crystal & symmetry & system & theory & remark & γ$_{surf}$ [J m⁻²] & observed \\
\hline
GaBi & P4/nmm, tetragonal & (100) surface, 9.3 Å film & BLYP & doubtful: it includes the strain energy of another functional's geometry & 0.19 & - \\
ordered AgTiSi$_{0.5}$Ge$_{0.5}$ & Pmn2$_1$, orthorhombic & (100) surface, 5.7 Å film & DFT (PBEsol) & - & 1.78 & - \\
L12 ScAl3 & Pm-3m & (111) surface, 14.1 Å film & DFT (PBEsol) & - & 1.37 & - \\
rock-salt TaC & Fm-3m & (001) surface, 6.7 Å film & DFT-LDA & doubtful: it includes the strain energy of another functional's geometry & 2.01 & TaC (phase not stated): mean surface energy 1.29 J/m² (1373 K) \\
EuMnO$_2$ & R-3m, rhombohedral & (11-20) surface, 3.4 Å film & PET-OMat-S (machine-learned potential) & not the ground state & 0.59 & - \\
FeNiB2 & Pmn21 & (010) surface, 15.6 Å film & DFT (PBEsol) & doubtful: it includes the strain energy of another functional's geometry & 2.85 & - \\
NbP & I41md & (110) surface, 5.9 Å film & MACE-MPA-0 (machine-learned potential) & - & 1.88 & - \\
AlCu & C2/m, monoclinic & (100) surface, 4.3 Å film & EAM (force field) & - & 1.19 & - \\
ordered Mg$_{0.5}$Zn$_{0.5}$O & P3m1, trigonal & (11-20) surface, 8.2 Å film & revPBE & doubtful: it includes the strain energy of another functional's geometry & 1.19 & - \\
Cs2NaScI6 & Fm-3m & (110) surface, 8.4 Å film & MACE-MPA-0 (machine-learned potential) & - & 0.10 & - \\
Li$_5$Al$_4$ & P-3m1, trigonal & (10-10) surface, 11.5 Å film & PBE+D3(BJ) & doubtful: it includes the strain energy of another functional's geometry & 1.23 & - \\
beta-Sn & I4$_1$/amd, tetragonal & (100) surface, 8.7 Å film & WC & doubtful: it includes the strain energy of another functional's geometry & 0.53 & Sn (I41/amd): mean surface energy 0.69 J/m² \\